EAM (force field) predicts that monoclinic ZrTiTa4Mo6 (C2/m, monoclinic) (external pressure of 2.5 GPa) (remark: without LO-TO splitting) has a highest Γ-point phonon frequency of 278 cm^-1.